Computed values

According to MACE-MPA-0 (machine-learned potential), CoCu (space group R3̄m, no. 166) has a formation energy of 0.13 eV/atom.

At the revPBE level, InCo₂Sb (space group P6̄m2, no. 187) (remark: doubtful: it includes the strain energy of another functional's geometry) shows a formation energy of 0.07 eV/atom.

At the PBE+D3(BJ) level, ScNbP2Cl2 (space group P-6m2) shows a formation energy of -0.54 eV/atom.

At the LDA level, CaIn (space group I4/mmm, no. 139) shows a formation energy of -0.58 eV/atom.

At the PBE level, La2ScTaO7 (space group Cmmm) shows a formation energy of -3.18 eV/atom.

According to PBE, WMoB₄ (space group P6̄m2, no. 187) has a formation energy of -0.39 eV/atom.

At the PBE level, FeCo₇ (space group Fmmm, no. 69) shows a formation energy of 0.01 eV/atom.

According to PBE, YSc2N3 (space group C2/m) (remark: doubtful: it includes the strain energy of another functional's geometry) has a formation energy of -1.85 eV/atom.

At the PBE level, Zr3Hf3N8 (space group Imm2) shows a formation energy of -1.53 eV/atom.

At the PBE level, Ba₃ZnP₂Se (space group P4/mmm, no. 123) shows a formation energy of -1.23 eV/atom.

According to SevenNet-0 (machine-learned potential), monoclinic hafnium dioxide has a formation energy of -3.59 eV/atom. As measured, it has a formation enthalpy of -1144 kJ/mol (monoclinic).

At the r2SCAN level, LuPb₂AsO₆ (space group P4/mmm, no. 123) shows a formation energy of -1.75 eV/atom.

At the PBE level, wurtzite zinc(II) oxide (space group P6₃mc, no. 186) shows a formation energy of -1.44 eV/atom. In experiments on it, the formation enthalpy is -348.28 kJ/mol, or -1.8048 eV/atom (298.15 K).

At the PET-OMat-S (machine-learned potential) level, Ga₅P₃As₂ (space group R3m, no. 160) shows a formation energy of -0.38 eV/atom.

At the r2SCAN+rVV10 level, PbSnO₂ (space group Cmc2₁, no. 36) (remark: doubtful: it includes the strain energy of another functional's geometry) shows a formation energy of -1.33 eV/atom.

According to PBE, HfAl2 (space group Fd-3m) has a formation energy of -0.44 eV/atom.